Computed values

r2SCAN run on NaCaCrH₆ (space group F4̄3m) finished: nearest neighbours (Cr–H) = 1.70 Å, nearest neighbours (Ca–H) = 2.56 Å, nearest neighbours (Na–H) = 2.56 Å
r2SCAN run on CrPaOsO6 (space group P-31c) finished: Curie temperature = 236 K, mean field temperature = 317 K, Curie Weiss temperature = -266 K, magnon bandwidth = 99 meV, spin wave stiffness = 860 meV Å², exchange stiffness = 3.3 pJ/m
r2SCAN+rVV10 run on silver(I) dicyanamide (AgC₂N₃) (space group Pnma) finished: electrons per atom (filled shells, Ag 4d) = 9.8, band centre from the valence band top (filled shells, Ag 4d) = -2.05 eV, electrons per atom (filled shells, C 2p) = 2.0, band centre from the valence band top (filled shells, C 2p) = -4.94 eV, electrons per atom (filled shells, N 2p) = 3.7, band centre from the valence band top (filled shells, N 2p) = -4.16 eV
r2SCAN run on BaAg₂Al₃ (space group C2/m) finished: interband ε2 (0.5 eV) = 62, interband ε2 (0.75 eV) = 51, interband ε2 (1 eV) = 47, interband ε2 (1.25 eV) = 35, interband ε2 (1.5 eV) = 31, interband ε2 (2 eV) = 17
r2SCAN+rVV10 shifted to the HSE06 gap run on Cs₃Ca₂SnCl₉ (space group P3̄m1) finished: refractive index at long wavelengths = 1.75, electronic permittivity = 3.06, refractive index at 589 nm = 1.79, birefringence at long wavelengths = 0.001, birefringence at 589 nm = 0.001, Abbe number = 28
r2SCAN run on Sc₂Sn (space group P6₃/mmc) finished: magnetisation = 0.31 T, spin polarisation at Fermi level = 26 %
r2SCAN run on ordered RhSb₀.₂₅As₀.₇₅ (space group Pm) finished: volume = 16.4 Å³/atom
r2SCAN run on Sc2Te2S2O13 (space group P-1) finished: elastic constant (C44) = 22.6 GPa, elastic constant (C55) = 31.1 GPa, elastic constant (C66) = 46.7 GPa, elastic constant (C14) = -2.2 GPa, elastic constant (C15) = -0.8 GPa, elastic constant (C16) = 9.0 GPa
r2SCAN+rVV10 run on CeY₂In₃Te₆ (space group C2/m) finished: effective density of valence states at 300 K = 1e+18 per cm³, distance to the next valence band of its spin = 1.59 eV, distance to the valence top of the other spin = 0.20 eV
r2SCAN run on Fe₃PtP₄ (space group Pm) finished: resistivity times mean free path along worst axis = 59.2 ×10⁻¹⁶ Ω m², spin polarisation of current = 33 %
r2SCAN run on HoReB₄ (space group Pbam) finished: colour CIELAB (L*) = 72, colour CIELAB (a*) = -1, colour CIELAB (b*) = 2, colour CIELAB (C*) = 2
r2SCAN run on ScRh₃Al₂ (space group P3̄m1) finished: plasma frequency = 3.01 eV, rms Fermi velocity = 5.42 ×10⁵ m/s, resistivity times mean free path = 31.8 ×10⁻¹⁶ Ω m², lowest plasma frequency = 2.45 eV, highest plasma frequency = 3.25 eV, resistivity times mean free path along best axis = 28.3 ×10⁻¹⁶ Ω m²
r2SCAN run on CuIrS2 (space group P21/m) finished: bulk modulus = 107 GPa
r2SCAN run on Ca₃Ni₃Si₂ (space group Pnma) finished: states at the Fermi level = 0.53 per eV per atom
r2SCAN run on MgRhBi (space group F4̄3m) finished: electrons per atom (filled shells, Rh 4d) = 8.7, band centre from the Fermi level (filled shells, Rh 4d) = -2.16 eV, electrons per atom (filled shells, Bi 6s) = 1.8, band centre from the Fermi level (filled shells, Bi 6s) = -11.38 eV, electrons per atom (filled shells, Bi 6p) = 3.7, band centre from the Fermi level (filled shells, Bi 6p) = -3.34 eV
r2SCAN with spin–orbit coupling run on Cs₂Li₂PbBr₆ (space group C2/m) finished: valence spin splitting = 0.00 meV, valence spin splitting coefficient α = 0.00 eV Å, conduction spin splitting = 0.00 meV, conduction spin splitting coefficient α = 0.00 eV Å